{"formula": "C4H12F4O2Se2Sn2", "sg": "P-1", "case": "at 1 GPa", "xc": "HSE06+D3(BJ)", "calculated band gap Eg [eV]": 4.70}
{"formula": "Be2 S1 Te3 Zn2", "sg": "Pmm2, orthorhombic", "case": "at 2 GPa", "xc": "TASK", "calculated band gap Eg [eV]": 2.69}
{"formula": "Cr2 Hg1 O4", "sg": "I41/amd, tetragonal", "xc": "r2SCAN", "calculated band gap Eg [eV]": 1.11}
{"formula": "As2 Sb2 Ti1 Zr3", "sg": "P-6m2, hexagonal", "xc": "PBEsol+DMFT", "calculated band gap Eg [eV]": 0.00}
{"formula": "Br2 Cd1", "case": "isolated sheet, +2% uniaxial strain in its plane, at right angles to a shortest lattice vector, other dimensions held", "xc": "HSE06", "calculated band gap Eg [eV]": 4.23}
{"formula": "LaCoSn6", "sg": "P4/mmm", "case": "at 0.5 GPa", "xc": "OFR2", "calculated band gap Eg [eV]": 0.00}
{"formula": "Ge1 Pb11", "sg": "P31m, trigonal", "xc": "MN12-SX", "calculated band gap Eg [eV]": 0.00}
{"formula": "Fe1 Ge2 Mg6", "sg": "P-62m, hexagonal", "case": "-4.5% biaxial strain in the (11-20) plane, other dimensions held", "xc": "HSE03", "calculated band gap Eg [eV]": 0.00}
{"formula": "ferruccite (NaBF4)", "case": "+2.4% uniaxial strain along [001]", "xc": "HSE06@PBE", "calculated band gap Eg [eV]": 10.25}
{"formula": "O1 Se2 V1 Y1", "sg": "C2/m, monoclinic", "case": "spins alternating (001) planes", "xc": "BEEF-vdW", "calculated band gap Eg [eV]": 0.00}
{"formula": "C8H8OSe2", "sg": "P-1", "case": "at 1 GPa", "xc": "HSE06+D3", "calculated band gap Eg [eV]": 2.48}
{"formula": "S3 Sr2", "sg": "P-1, triclinic", "xc": "HSE06", "calculated band gap Eg [eV]": 2.51}